Simulation summary

cubic YbAG (Ia-3d) by HSE06 -> calculated least direct gap 5.05 eV